Computed values

Crystal  Symmetry  Case  Theory  Remark  Result
WMoS3Se  Pm  -  GLLB-SC  -  hole mass (harmonic mean over directions) 0.753 m_e
TaVP₂  Imm2  (010) slab, slab thickness = 9.9 Å  DFT (PBE)  -  work function 4.75 eV
rocksalt CaTe  -  (110) slab, slab thickness = 8.9 Å  DFT (PBEsol)  -  surface energy 0.66 J/m²
In₄Se₃  Pnnm  -  DFT (PBEsol)  doubtful: it includes the strain energy of another functional's geometry  formation energy -0.40 eV per atom